Calculated properties

Crystal & System & Theory & Remark & Molecular adsorption energy (negative if bound) [eV] \\
\hline
clean a-Al2O3 surface & bis(ethylcyclopentadienyl)ruthenium adsorbed on a full inhibitor layer of (dimethylamino)trimethylsilane (bound by SiMe3(NMe2) → SiC4H12N* + CH3*; 0.9 per nm²), 1.11 nm² surface unit cell & ωB97M-V//r²SCAN+rVV10 & not checked against measurements; one patch of a glass that a learned potential made & -1.39 \\
amorphous SiO2 with 4.1 OH per nm² & triethylaluminium adsorbed on a full inhibitor layer of (dimethylamino)trimethylsilane (bound by SiMe3(NMe2) + H* → SiC3H9* + C2H7N; 2.8 per nm²), less one molecule per cell,, 1.45 nm² cell & optB88-vdW//r²SCAN+rVV10 & not checked against measurements; one patch of a glass that a learned potential made; the slab has a lower form & -1.20 \\
clean TiN(100) surface & bis(cyclopentadienyl)dihydridomolybdenum adsorbed on a full inhibitor layer of aniline (bound by aniline → C6H6N* + ½ H2; 4.5 per nm²), less one molecule per cell,, 1.78 nm² surface unit cell & rev-vdW-DF2//r²SCAN+rVV10 & not checked against measurements & -0.39 \\
a-HfO2 slab with 6.7 surface OH per nm² & (cyclopentadienyl)tris(dimethylamido)hafnium adsorbed on a full inhibitor layer of pyrrole (bound by pyrrole + OH* → C4H4N* + H2O; 3.3 per nm²), 1.19 nm² surface unit cell & rev-vdW-DF2//r²SCAN+rVV10 & not checked against measurements; one patch of a glass that a learned potential made & -0.87 \\